First-principles data

We ran DFT-r2SCAN on LaScPt2 [R-3m] and found that its density of states at the Fermi level with spin-orbit coupling is 0.53 per eV per atom and its cohesive energy including spin-orbit coupling is 5.72 eV/atom.
When SrCa2Ag3 [P4/mmm] is calculated with DFT-r2SCAN, the first-neighbor distance r(Ca–Ag) is 3.16 Å and the first-neighbor distance r(Sr–Ag) is 3.39 Å.
We ran r²SCAN+rVV10 on Ca4As3 [Pbam] and found that its average electron effective mass is 0.59 mₑ.
We ran DFT-r2SCAN on SrPdZn [P-6m2] and found that its average partial charge on strontium by Bader partitioning is 1.38 e, its average partial charge on palladium by Bader partitioning is -1.17 e and its average partial charge on zinc by Bader partitioning is -0.21 e.
When Rb2LaPuTe4 [P2/m] is calculated with r²SCAN+rVV10, the energy above the convex hull is 1 meV per atom, the cohesive energy E_c is 4.05 eV/atom, the ρ is 5.59 g/cm3 and the heat of formation with spin-orbit effects included is -1.582 eV/atom.
We ran DFT-r2SCAN on Ag7Au2Al2 [C2/m] and found that its average partial charge on silver by Bader partitioning is -0.13 e, its average partial charge on gold by Bader partitioning is -1.17 e and its average partial charge on aluminum by Bader partitioning is 1.62 e.
We ran DFT-r2SCAN on ZrAuZn [P-62m] and found that its density of states at the Fermi level is 0.36 per eV per atom.
When BaRuRhAs2 [I-4m2] is calculated with DFT-r2SCAN, the plasma frequency ω_p is 3.36 eV, the Fermi-surface rms average of v_F is 4.64 ×10⁵ m/s, the ρλ is 22.2 ×10⁻¹⁶ Ω m², the lowest plasma frequency ω_p is 2.42 eV, the plasma frequency along the direction where it is highest is 3.75 eV and the product of resistivity and electron mean free path along the most favourable axis is 18.1 ×10⁻¹⁶ Ω m².